First-principles data

rearranged form of fluorinated monoclinic HfO2(-111), with F, then modified (O replaced by 2 F: 4.6 per nm²), recoil ejection of HfF4 from the surface, kick along the outward normal to the group HfF4 as a whole with ligands that it shared with its neighbours, which has 2 Hf-F and 2 F-Hf bonds to the surface and whose Hf lies 1.26 Å below the highest atom, 1.31 nm² cell at 0 K, one trajectory after a recoil of 4.253 eV by r2SCAN molecular dynamics (remark: may be off, as the trajectory didn't conserve energy well) -> Δz(HfF4, t = 467.03 fs) 3.51 Å, Δz(HfF4, t = 578.03 fs) 4.01 Å, Δz(HfF4, t = 695.02 fs) 4.51 Å